Simulation summary

With r2SCAN, we obtain for ZrPd₂O₆ [P-31m] a static k value of 23.
With vdW-DF-cx, we obtain for Ni3Sb [I4/mmm] a ΔEf of -0.2 eV atom⁻¹. When Ni3Sb (δ, Pmmn) is measured, the formation enthalpy is -75.3 kJ/mol.
Calculations on Ba₃InO [Pm-3m] with LAK yield a cell volume per atom of 35 Å3/atom.
Calculations on KCuAgBiCl₆ [R3] with TM (remark: doubtful: it relaxed to a cell whose proportions differ from the given one's by over 8%) yield a cell volume per atom of 27 Å3/atom.
Calculations on AgBi₃S₆ [P-1] (-0.8% uniaxial strain parallel to [010]) with PET-OMat-S (machine-learned potential) yield a cell volume per atom of 25 Å3/atom.
Calculations on MgZnSSe [R3m] with PBEsol yield a lowest optical-branch frequency at the BZ center (negative for an imaginary mode) of 38.24 cm⁻¹, a relative permittivity εr (electronic contribution, averaged over directions) of 5.570, a long-wavelength index of refraction (isotropic average) of 2.360 and an optical anisotropy Δn (ne − no) of -0.054.
Calculations on InGa2Al3P6 [P-4m2] (at 0.5 GPa) with PBEsol+D3 yield a calculated direct band gap of 1.521 eV.
Calculations on CrB-type YSi (+1.6% uniaxial strain parallel to [100]) with r2SCAN yield a lowest optical-branch frequency at the BZ center (negative for an imaginary mode) of 148.4 cm⁻¹.
Calculations on TiTa3Si2 [Fmm2] with PET-OMat-S (machine-learned potential) yield a cell volume per atom of 16 Å3/atom.
Calculations on Cu₂CaGeTe₄ [I-42m] (biaxial ε∥ = -0.8%, (100) plane) with PBEsol yield a ΔE vs. the undeformed cell of 0.325 meV atom⁻¹ and an average in-plane stress (tensile positive) of -0.223 GPa.
Calculations on InAl3N4 [P3m1] (+1% uniaxial strain along [0001]) with PBEsol yield a cell volume per atom of 12 Å3/atom.
Calculations on NaAgZnS₂ [P3m1] with PBEsol (remark: without LO-TO splitting) yield a top zone-centre optical mode of 260 cm⁻¹.